r2SCAN+rVV10 run on hexagonal LiLaSb in P-6m2, No. 187 finished: crystal density = 5.68 g/cm^3, formation energy with respect to competing phases = -10 meV/atom, cohesive energy of the solid = 3.97 eV atom⁻¹, DOS(EF) = 0.19 per eV per atom
r2SCAN+rVV10 run on triclinic Hg3Cd8MnTe12 in P1, No. 1 finished: crystal density = 6.22 g/cm^3, formation energy with respect to competing phases = 7 meV/atom, cohesive energy of the solid = 2.36 eV atom⁻¹
DFT (r2SCAN) run on HoNiIn4 in Cmcm finished: crystal density = 8.77 g/cm^3, formation energy with respect to competing phases = 27 meV/atom, DOS(EF) = 0.29 per eV per atom
r2SCAN+rVV10 run on rhombohedral Pd7MoSe16 in R-3, No. 148 finished: crystal density = 7.39 g/cm^3, formation energy with respect to competing phases = 71 meV/atom, cohesive energy of the solid = 3.65 eV atom⁻¹, DOS(EF) = 0.45 per eV per atom
r2SCANh run on triclinic Ca7NiMo8O32 in P1, No. 1 finished: crystal density = 4.40 g/cm^3, formation energy with respect to competing phases = 23 meV/atom
DFT (r2SCAN) run on orthorhombic MgTi2N3 in Pnma, No. 62 finished: crystal density = 4.70 g/cm^3, formation energy with respect to competing phases = 7 meV/atom, cohesive energy of the solid = 5.93 eV atom⁻¹, DOS(EF) = 0.21 per eV per atom
r2SCAN+rVV10 run on cubic In in Fm-3m, No. 225 finished: crystal density = 7.43 g/cm^3, cohesive energy of the solid = 2.65 eV atom⁻¹, DOS(EF) = 0.432 per eV per atom; vs observed: In (distorted ccp, I4/mmm): density 7.31 g/cm³; In (tetragonal, I4/mmm): cohesive energy 2.52 eV per atom
DFT (r2SCAN) run on orthorhombic MnCo5Al6 in Cmmm, No. 65 finished: crystal density = 6.03 g/cm^3, formation energy with respect to competing phases = 33 meV/atom, cohesive energy of the solid = 4.50 eV atom⁻¹, DOS(EF) = 0.24 per eV per atom
DFT (r2SCAN) run on MnAuSn in F-43m finished: crystal density = 9.62 g/cm^3, formation energy with respect to competing phases = -26 meV/atom, cohesive energy of the solid = 3.54 eV atom⁻¹, DOS(EF) = 0.28 per eV per atom
DFT (r2SCAN) run on cubic LaNd63 in Fm-3m, No. 225 finished: crystal density = 6.74 g/cm^3, formation energy with respect to competing phases = 13 meV/atom, DOS(EF) = 1.33 per eV per atom
DFT (r2SCAN) run on trigonal HfCu2P2 in P-3m1, No. 164 finished: crystal density = 8.03 g/cm^3, formation energy with respect to competing phases = -64 meV/atom, cohesive energy of the solid = 4.90 eV atom⁻¹, DOS(EF) = 0.10 per eV per atom
DFT (r2SCAN) run on YZrSn in P4/nmm finished: crystal density = 6.29 g/cm^3, formation energy with respect to competing phases = -12 meV/atom, cohesive energy of the solid = 5.07 eV atom⁻¹, DOS(EF) = 0.62 per eV per atom
r2SCAN+U run on alpha-Fe2O3 in R-3c, No. 167 finished: crystal density = 5.23 g/cm^3; vs observed: density 5.24 g/cm³ (hexagonal)
DFT (r2SCAN) run on cubic CoIr7 in Fm-3m, No. 225 finished: crystal density = 20.90 g/cm^3, formation energy with respect to competing phases = 1 meV/atom, cohesive energy of the solid = 6.82 eV atom⁻¹, DOS(EF) = 0.76 per eV per atom
DFT (r2SCAN) run on tetragonal Zr4FeCo in I422, No. 97 finished: crystal density = 7.08 g/cm^3, formation energy with respect to competing phases = 81 meV/atom, cohesive energy of the solid = 5.43 eV atom⁻¹, DOS(EF) = 0.75 per eV per atom
DFT (r2SCAN) run on tetragonal CsTaN2 in I-42d, No. 122 finished: crystal density = 6.66 g/cm^3, formation energy with respect to competing phases = -250 meV/atom, cohesive energy of the solid = 5.68 eV atom⁻¹
DFT (r2SCAN) run on alpha-Ta5Si3 finished: crystal density = 13.02 g/cm^3, formation energy with respect to competing phases = 52 meV/atom, cohesive energy of the solid = 7.30 eV atom⁻¹, DOS(EF) = 0.40 per eV per atom; vs observed: density 13.06 g/cm³ (X-ray)
DFT (r2SCAN) run on triclinic CoAl15Sn8O32 in P1, No. 1 finished: crystal density = 4.04 g/cm^3, formation energy with respect to competing phases = 112 meV/atom, cohesive energy of the solid = 5.71 eV atom⁻¹
DFT (r2SCAN) run on Rb2TiO(P2O7) in Pnma finished: crystal density = 3.07 g/cm^3, formation energy with respect to competing phases = 33 meV/atom, cohesive energy of the solid = 5.40 eV atom⁻¹
r2SCAN+rVV10 run on trigonal InSiSe3 in P-31m, No. 162 finished: crystal density = 5.05 g/cm^3, formation energy with respect to competing phases = -52 meV/atom, cohesive energy of the solid = 3.73 eV atom⁻¹
r2SCAN+rVV10 run on rhombohedral ordered Ga1.5Al0.5O3 in R-3, No. 148 finished: crystal density = 5.76 g/cm^3, formation energy with respect to competing phases = 48 meV/atom, cohesive energy of the solid = 5.37 eV atom⁻¹
DFT (r2SCAN) run on hexagonal Hf3Co2In3 in P-62m, No. 189 finished: crystal density = 11.16 g/cm^3, formation energy with respect to competing phases = 10 meV/atom, cohesive energy of the solid = 4.81 eV atom⁻¹, DOS(EF) = 0.47 per eV per atom
DFT (r2SCAN) run on cubic ordered BaHf0.5Ti0.5O3 in Fm-3m, No. 225 finished: crystal density = 7.29 g/cm^3, formation energy with respect to competing phases = 5 meV/atom, cohesive energy of the solid = 6.74 eV atom⁻¹
DFT (r2SCAN) run on triclinic Lu12CoTa3O28 in P1, No. 1 finished: crystal density = 9.54 g/cm^3, formation energy with respect to competing phases = 30 meV/atom, cohesive energy of the solid = 7.11 eV atom⁻¹